Within r²SCAN+U, orthorhombic Mn₂(BO₃)F [Pnma, #62] is found to have a shear modulus of 41.0 GPa, a Young's modulus of 110 GPa, a Poisson ratio of 0.34, a density of 4.04 g/cm³, a hydrostatic bulk modulus of 117 GPa and a universal anisotropy index of 0.74.